DFT results

Compound & Symmetry & System & Functional & Formation energy per atom [eV per atom] \\
\hline
cerium iron silicide (CeFe₈Si₄) & #139 & - & DFT (r2SCAN) & -0.2 \\
potassium vanadium oxide (K₃VO₄) & #62 & spin-unpolarized & r2SCAN+U & -2.3 \\
YBi2O4Br & P4/mmm & - & DFT (r2SCAN) & -2.2 \\
Pb5Ta2O8I4 & P1 & - & DFT (r2SCAN) & -1.8 \\
cobalt tungsten silicide (Co₂WSi) & #8 & - & DFT (r2SCAN) & -0.2 \\
calcium nickel cobalt oxide (CaNiCo₃O₈) & #166 & - & r2SCAN+U & -1.4 \\
U₃Si₂C₂ & #139 & - & DFT (r2SCAN) & -0.1 \\
calcium magnesium zinc nitride (CaMgZnN₂) & #156 & - & hybrid DFT (HSE06) & -0.6 \\
Li₆AsF₃ & #129 & - & DFT (r2SCAN) & -2.1 \\
barium bismuth oxide (BaBi₂O₄) & #11 & - & DFT (r2SCAN) & -1.7 \\
W₄CoOs intermetallic & #97 & - & DFT (r2SCAN) & 0.2 \\
CaBe3F8 & C2 & - & hybrid DFT (HSE06) & -3.5 \\
IrAsP & #14 & - & DFT (r2SCAN) & -0.7 \\
KSmB₄O₈ & #18 & - & DFT (r2SCAN) & -2.8 \\
mercury aluminum oxide (HgAl₂O₄) & #58 & - & DFT (r2SCAN) & -2.5 \\
NbOTe & #129 & - & r2SCAN+rVV10 & -1.6 \\
potassium copper oxide (KCu₂O₄) & #69 & - & DFT (r2SCAN) & -0.8 \\
copper iron chromium sulfide (Cu₅Fe₃Cr₂S₁₀) & #1 & - & DFT (r2SCAN) & -0.6 \\
magnesium copper hydride (MgCu₃H) & #221 & - & DFT (r2SCAN) & 0.1 \\
cesium aluminum bromide (CsAlBr₄) & #62 & - & r2SCAN+rVV10 & -1.6 \\
barium phosphide (Ba₃P₁₄) & #2 & - & r2SCAN+rVV10 & -0.5 \\
K₂Pt₃Si₂S₈ & #12 & - & r2SCAN+rVV10 & -0.8 \\
RbKPd & F-43m & - & DFT (r2SCAN) & 0.1 \\
sodium chromium hydride (NaCr₂H₅) & #107 & - & DFT (r2SCAN) & 0.3 \\